Simulation summary

DFT-r2SCAN run on threefold-coordinated Si atom with one dangling bond and three Si neighbours, near the interface between HfSiO₄ and Si(001), 0.5 Å into the Si from interface 2, the lower (001) face of Si against HfSiO4, total charge 0, reaction: Si• + HCl → Si-Cl + H (remark: one path at one site in one model; a route with other bond changes is lower; the released atom ends up bonded, not free; not checked against measurements) finished: forward barrier = 0.53 eV, reverse barrier = 1.86 eV
RPBE run on regular Si-N bond adjacent to the Si₄O₅N₂/Si(001) interface, 0.9 Å into the Si from interface 1, total charge 0, reaction: Si-N + H2O → Si-OH + H-N (remark: one path at one site in one model; an end point may not be fully relaxed; not checked against measurements) finished: forward barrier = 4.09 eV, reverse barrier = 2.14 eV, reaction energy (final less initial state) = 1.95 eV
DFT-r2SCAN run on regular near-interface Ge–Ge bond in GeO₂/Ge(001) model 2, 0.0 Å into the Ge from interface 1, total charge 0, reaction: Ge-Ge + HF → Ge-F + H-Ge (remark: one path at one site in one model; may include a change elsewhere in the stack; not checked against measurements) finished: forward barrier = 1.83 eV
DFT-HSE06 run on Ge dangling bond backed by two Si and one Ge near the interface of SiO₂ on relaxed Si₀.₅Ge₀.₅(001), 0.5 Å into the Si0.5Ge0.5 from interface 2, total charge +1, reaction: Ge-H + H on an anion → bare Ge + H2 (remark: one path at one site in one model; this method missed its lab check) finished: forward barrier = 0.43 eV, reverse barrier = 0.20 eV, reaction energy (final less initial state) = 0.23 eV
DFT-r2SCAN run on a C dangling bond (backed by three Si) near the interface of SiO2 on the polar faces of 4H-SiC, 0.8 Å into the 4H-SiC from interface 2, the C face, (000-1), of 4H-SiC against SiO2, total charge 0, reaction: C-H + HF → C-F + H2 (remark: one path at one site in one model; an end point may not be fully relaxed; not checked against measurements) finished: forward barrier = 5.02 eV, reverse barrier = 2.87 eV, reaction energy (final less initial state) = 2.15 eV
HISS run on O vacancy near the interface of orthorhombic HfO₂(100) on amorphous SiO₂, 1.8 Å into the orthorhombic HfO2 from interface 2, total charge +1, reaction: H in the O vacancy → the vacancy + H on a nearby anion (remark: one path at one site in one model; not checked against measurements) finished: forward barrier = 2.59 eV, reverse barrier = 1.12 eV, reaction energy (final less initial state) = 1.47 eV
RPBE run on regular near-interface Si–Si bond in SiO₂/Si(001) model 2, 1.9 Å into the Si from interface 1, total charge 0, reaction: Si-Si + HCl → Si-Cl + H-Si (remark: one path at one site in one model; not checked against measurements) finished: forward barrier = 0.75 eV, reverse barrier = 1.26 eV, reaction energy (final less initial state) = -0.51 eV
DFT-HSE06 run on oxygen vacancy near the a-Hf₀.₅Zr₀.₅O₂/a-SiO₂ interface, 0.3 Å into the amorphous Hf0.5Zr0.5O2 from interface 1, total charge +2, reaction: H in the O vacancy + H on a nearby anion → the vacancy + H2 (remark: one path at one site in one model; may include a change elsewhere in the stack; not checked against measurements) finished: forward barrier = 2.03 eV, reverse barrier = 1.67 eV, reaction energy (final less initial state) = 0.36 eV
HISS run on threefold-coordinated Si atom with one dangling bond and three Si neighbours, near the interface between Al₂O₃ and Si(001), 0.5 Å into the Si from interface 2, the lower (001) face of Si against Al2O3, total charge 0, reaction: Si-H + HF → Si-F + H2 (remark: one path at one site in one model; not checked against measurements) finished: forward barrier = 1.52 eV, reverse barrier = 2.08 eV, reaction energy (final less initial state) = -0.56 eV
DFT-r2SCAN run on trivalent Ge center back-bonded to two Ge atoms and one O atom near the Ge(001)/HfO₂ interface, 0.4 Å into the Ge from interface 2, the lower (001) face of Ge against HfO2, total charge 0, reaction: Ge• + H2O → Ge-OH + H (remark: one path at one site in one model; the start was held apart, and is no minimum; the released atom ends up bonded, not free; may include a change elsewhere in the stack; more than one step, with one saddle converged; the path dips below its start; not checked against measurements) finished: forward barrier = 0.79 eV
DFT-r2SCAN run on As dangling bond, one As, one Ga and one In backbond, near the Al₂O₃/In₀.₅Ga₀.₅As(001) interface with As-terminated In₀.₅Ga₀.₅As, 1.4 Å into the In0.5Ga0.5As from interface 2, the lower As-terminated (001) face of In0.5Ga0.5As against Al2O3, total charge 0, reaction: As-H + H′2 → As-H′ + HH′ (remark: one path at one site in one model; an end point may not be fully relaxed; more than one step, with one saddle converged; the path dips below its start; not checked against measurements) finished: forward barrier = 0.78 eV